At the harmonic transition-state theory on r²SCAN+rVV10//rev-vdW-DF2 level, CH3OH* dissociation to CH2OH* + H* on Ni-terminated δ-Ni2Si(100) (cell axes ordered b < a < c) (remark: the same calculation in rev-vdW-DF2 missed its lab check on barriers) shows a lg(k_fwd/s⁻¹) at 200 °C of 3.5, a lg(k_fwd/s⁻¹) at 300 °C of 5.0, a lg(k_fwd/s⁻¹) at 400 °C of 6.0, a log10(k_rev/s⁻¹) at 300 °C, per site at unit coverages of 8.5 and a log10 γ at 300 °C, γ = reaction probability per gas-surface collision of -2.8.

At the harmonic transition-state theory on r²SCAN+rVV10//rev-vdW-DF2 level, ring scission of cyclo[CCCCHCH]* giving the open chain CCHCHCC* on Al-terminated RuAl(100) (remark: the same calculation in rev-vdW-DF2 missed its lab check on barriers) shows a lg(k_fwd/s⁻¹) at 200 °C of -1.6, a lg(k_fwd/s⁻¹) at 300 °C of 1.0, a lg(k_fwd/s⁻¹) at 400 °C of 2.9 and a lg(k_rev/s⁻¹) at 300 °C of 5.5.

At the harmonic transition-state theory on RPBE//rev-vdW-DF2 level, MoCl2(a) → MoCl(a) + Cl(a) on the Mo(110) surface with a preadsorbed chlorine density of 7.1 atoms/nm² (A = 1.12 nm²) (remark: the layer rearranges into a higher form than its reference, and a lower one may exist; the saddle has no imaginary mode on a rigid slab) shows a lg(k_fwd/s⁻¹) at 200 °C of 6.5, a lg(k_fwd/s⁻¹) at 300 °C of 7.6, a lg(k_fwd/s⁻¹) at 400 °C of 8.3 and a log10(k_rev/s⁻¹) at 300 °C, per site at unit coverages of 7.7.

At the harmonic transition-state theory on r²SCAN+rVV10//rev-vdW-DF2 level, the dissociation of adsorbed CH3CH(CH3)NCHCHNC(CH)CH3 into adsorbed CH3CH(CH3)NCCHNC(CH)CH3 and H on the Al/Co-terminated CoAl(110) surface (remark: the same calculation in rev-vdW-DF2 missed its lab check on barriers; the program warned about an electronic state; the slab's lower magnetic state isn't used) shows a lg(k_fwd/s⁻¹) at 200 °C of 6.5, a lg(k_fwd/s⁻¹) at 300 °C of 7.7, a lg(k_fwd/s⁻¹) at 400 °C of 8.6 and a log10(k_rev/s⁻¹) at 300 °C, per site at unit coverages of 1.7.

At the harmonic transition-state theory on r²SCAN+rVV10//rev-vdW-DF2 level, the reaction IrH(CO)* → IrH* + CO* on Ir(111) (remark: the same calculation in rev-vdW-DF2 missed its lab check on barriers) shows a lg(k_fwd/s⁻¹) at 200 °C of 8.4, a lg(k_fwd/s⁻¹) at 300 °C of 9.1, a lg(k_fwd/s⁻¹) at 400 °C of 9.6 and a log10(k_rev/s⁻¹) at 300 °C, per site at unit coverages of 10.4.

At the harmonic transition-state theory on RPBE//rev-vdW-DF2 level, the reaction Ru(CH2CHCHCH2)(PhEt)* → Ru(cyclo[C(CHCH3)CHCHCHCHCH])(CH2CHCHCH2)* + H* on Ru(0001) precovered with 7.5 NH per nm² (1.59 nm² cell, PhEt: ethylbenzene) (remark: may be too fast, as any rise to the separated fragments isn't counted; the reactant is unbound in this method, so this means little) shows a lg(k_fwd/s⁻¹) at 200 °C of 7.3, a lg(k_fwd/s⁻¹) at 300 °C of 8.2 and a lg(k_fwd/s⁻¹) at 400 °C of 8.9.

According to harmonic transition-state theory on RPBE//rev-vdW-DF2, splitting of chemisorbed CH3CHCH2N(CH3)CH3 into adsorbed CH3CHCHN(CH3)CH3 and a hydrogen adatom on Al-terminated θ-CuAl2(001) has a lg(k_fwd/s⁻¹) at 200 °C of 3.5, a lg(k_fwd/s⁻¹) at 300 °C of 5.4, a lg(k_fwd/s⁻¹) at 400 °C of 6.8 and a log10(k_rev/s⁻¹) at 300 °C, per site at unit coverages of 9.4.

At the harmonic transition-state theory on RPBE//rev-vdW-DF2 level, the reaction Ti(CH3)(Cp)* → Ti(Cp)* + CH3* on Si-terminated C49-TiSi2(021) (axes a < c < b) shows a lg(k_fwd/s⁻¹) at 200 °C of 10.3, a lg(k_fwd/s⁻¹) at 300 °C of 10.7, a lg(k_fwd/s⁻¹) at 400 °C of 11.0 and a log10(k_rev/s⁻¹) at 300 °C, per site at unit coverages of -1.3.

At the harmonic transition-state theory on r²SCAN+rVV10//rev-vdW-DF2 level, the Si2H6(a) + F(a) → SiH3SiH2(a) + HF(a) reaction on the Si-terminated (10-11) slab of hexagonal MoSi2 (remark: the same calculation in rev-vdW-DF2 missed its lab check on barriers) shows a log10 k_fwd (s⁻¹ per site, unit coverages) at 200 °C of -4.5, a log10 k_fwd (s⁻¹ per site, unit coverages) at 300 °C of -1.6 and a log10 k_fwd (s⁻¹ per site, unit coverages) at 400 °C of 0.4.

According to harmonic transition-state theory on rev-vdW-DF2, the dissociation of adsorbed BHCl into adsorbed BCl and H on Cu(111) (remark: this method missed its lab check on barriers) has a lg(k_fwd/s⁻¹) at 200 °C of 9.9, a lg(k_fwd/s⁻¹) at 300 °C of 10.5, a lg(k_fwd/s⁻¹) at 400 °C of 10.9 and a log10(k_rev/s⁻¹) at 300 °C, per site at unit coverages of 10.0.

According to harmonic transition-state theory on r²SCAN+rVV10//rev-vdW-DF2, the reaction O2* → 2 O* on Rh(111) precovered with 1.9 (EtCp) per nm² (1.57 nm² cell) (remark: the same calculation in rev-vdW-DF2 missed its lab check on clean surfaces' barriers; the slab's lower magnetic state isn't used) has a lg(k_fwd/s⁻¹) at 200 °C of 11.7, a lg(k_fwd/s⁻¹) at 300 °C of 11.9, a lg(k_fwd/s⁻¹) at 400 °C of 12.1 and a log10(k_rev/s⁻¹) at 300 °C, per site at unit coverages of -9.2.

At the harmonic transition-state theory on optB88-vdW//rev-vdW-DF2 level, the surface reaction COOH(ads) → CO2(ads) + H(ads) on the Mo/N-terminated (001) plane of β-Mo2N (remark: the same calculation in rev-vdW-DF2 missed its lab check on barriers) shows a lg(k_fwd/s⁻¹) at 200 °C of 4.3, a lg(k_fwd/s⁻¹) at 300 °C of 5.7, a lg(k_fwd/s⁻¹) at 400 °C of 6.7 and a log10(k_rev/s⁻¹) at 300 °C, per site at unit coverages of -2.2.

At the harmonic transition-state theory on RPBE//rev-vdW-DF2 level, the reaction CH3CH2OH* → CH2CH2OH* + H* on Co(0001) shows a lg(k_fwd/s⁻¹) at 200 °C of 0.8, a lg(k_fwd/s⁻¹) at 300 °C of 2.7, a lg(k_fwd/s⁻¹) at 400 °C of 4.1, a log10(k_rev/s⁻¹) at 300 °C, per site at unit coverages of 7.7 and a log10 γ at 300 °C, γ = reaction probability per gas-surface collision of -14.5.

At the harmonic transition-state theory on rev-vdW-DF2 level, the dissociation of adsorbed Hf(CH3)2 into adsorbed Hf(CH2)(CH3) and H on the Hf/N-terminated HfN(100) surface (remark: this method missed its lab check on barriers; the program warned about an electronic state; the barrier may be too low, as DFT didn't follow the whole path) shows a lg(k_fwd/s⁻¹) at 200 °C of 6.4, a lg(k_fwd/s⁻¹) at 300 °C of 7.6, a lg(k_fwd/s⁻¹) at 400 °C of 8.4 and a log10(k_rev/s⁻¹) at 300 °C, per site at unit coverages of 7.2.

At the harmonic transition-state theory on RPBE//rev-vdW-DF2 level, the reaction CH3C(CH2)CH3* → CH3C(CH2)CH2* + H* on Al/Ni-terminated NiAl(110) (remark: the reactant is unbound in this method, so this means little) shows a lg(k_fwd/s⁻¹) at 200 °C of 1.2, a lg(k_fwd/s⁻¹) at 300 °C of 3.1 and a lg(k_fwd/s⁻¹) at 400 °C of 4.4.

According to harmonic transition-state theory on rev-vdW-DF2, the reaction SiClF* → SiCl* + F* on Si-terminated TaSi2(10-12) (remark: this method missed its lab check on barriers; the surface itself rearranges) has a lg(k_fwd/s⁻¹) at 200 °C of 8.6, a lg(k_fwd/s⁻¹) at 300 °C of 9.2, a lg(k_fwd/s⁻¹) at 400 °C of 9.6 and a log10(k_rev/s⁻¹) at 300 °C, per site at unit coverages of 6.9.

According to harmonic transition-state theory on rev-vdW-DF2, the reaction C2H4* → CH2CH* + H* on Si-terminated Mo3Si(110) (remark: this method missed its lab check on barriers) has a lg(k_fwd/s⁻¹) at 200 °C of 6.7, a lg(k_fwd/s⁻¹) at 300 °C of 7.7, a lg(k_fwd/s⁻¹) at 400 °C of 8.4, a log10(k_rev/s⁻¹) at 300 °C, per site at unit coverages of 8.6 and a log10 γ at 300 °C, γ = reaction probability per gas-surface collision of -2.3.

At the harmonic transition-state theory on optB88-vdW//rev-vdW-DF2 level, the reaction Ni(CH2CHCH2)* + H* → Ni* + CH3CHCH2* on Si-terminated NiSi2(111) (remark: the same calculation in rev-vdW-DF2 missed its lab check on barriers; the saddle is only one stage's, and another may be higher; DFT didn't follow the whole path) shows a log10 k_fwd (s⁻¹ per site, unit coverages) at 200 °C of -9.1, a log10 k_fwd (s⁻¹ per site, unit coverages) at 300 °C of -5.2, a log10 k_fwd (s⁻¹ per site, unit coverages) at 400 °C of -2.4 and a log10(k_rev/s⁻¹) at 300 °C, per site at unit coverages of -3.3.

At the harmonic transition-state theory on RPBE//rev-vdW-DF2 level, Ti(CH3)Cl3* + AlCl3* -> Ti(CH3)Cl2* + AlCl4* on γ-TiAl(110) with Al termination (remark: further bonds break past the saddle) shows a log10 k_fwd (s⁻¹ per site, unit coverages) at 200 °C of 3.2, a log10 k_fwd (s⁻¹ per site, unit coverages) at 300 °C of 4.8 and a log10 k_fwd (s⁻¹ per site, unit coverages) at 400 °C of 6.0.

At the harmonic transition-state theory on rev-vdW-DF2 level, NH3(a) + Cl(a) → NH2(a) + HCl(a) on an ε-TaN(10-11) slab terminated by N atoms (remark: this method missed its lab check on barriers; freeing the products takes more than this barrier; only an estimate, as no saddle converged; a reactant or product has no intact minimum) shows a log10 k_fwd (s⁻¹ per site, unit coverages) at 200 °C of -5.8, a log10 k_fwd (s⁻¹ per site, unit coverages) at 300 °C of -2.4 and a log10 k_fwd (s⁻¹ per site, unit coverages) at 400 °C of 0.0.

According to harmonic transition-state theory on optB88-vdW//rev-vdW-DF2, the dissociation of adsorbed CH3CH2I into adsorbed C2H5 and I on Ni(111) (remark: the same calculation in rev-vdW-DF2 missed its lab check on barriers; only an estimate, as no saddle converged) has a lg(k_fwd/s⁻¹) at 200 °C of 7.6, a lg(k_fwd/s⁻¹) at 300 °C of 8.5, a lg(k_fwd/s⁻¹) at 400 °C of 9.1, a log10(k_rev/s⁻¹) at 300 °C, per site at unit coverages of -0.6 and a log10 γ at 300 °C, γ = reaction probability per gas-surface collision of 0.0.

At the harmonic transition-state theory on rev-vdW-DF2 level, the reaction CH3CH2CH2CH* → CH3CH2CH2C* + H* on Ni/Si-terminated NiSi(111) (remark: this method missed its lab check on barriers) shows a lg(k_fwd/s⁻¹) at 200 °C of 2.5, a lg(k_fwd/s⁻¹) at 300 °C of 4.4, a lg(k_fwd/s⁻¹) at 400 °C of 5.7 and a log10(k_rev/s⁻¹) at 300 °C, per site at unit coverages of 3.5.

At the harmonic transition-state theory on RPBE//rev-vdW-DF2 level, B–N bond cleavage in adsorbed BN, leaving B* and N*, on NbSi2(10-12) with Si termination (remark: the surface itself rearranges) shows a lg(k_fwd/s⁻¹) at 200 °C of 3.3, a lg(k_fwd/s⁻¹) at 300 °C of 5.0, a lg(k_fwd/s⁻¹) at 400 °C of 6.3 and a log10(k_rev/s⁻¹) at 300 °C, per site at unit coverages of 4.6.

According to harmonic transition-state theory on rev-vdW-DF2, the reaction TiCp(NH)* → Ti(Cp)* + NH* on N/Ti-terminated TiN(100) (remark: this method missed its lab check on barriers; the saddle has no imaginary mode on a rigid slab) has a lg(k_fwd/s⁻¹) at 200 °C of -13.6, a lg(k_fwd/s⁻¹) at 300 °C of -8.9, a lg(k_fwd/s⁻¹) at 400 °C of -5.7 and a log10(k_rev/s⁻¹) at 300 °C, per site at unit coverages of 10.3.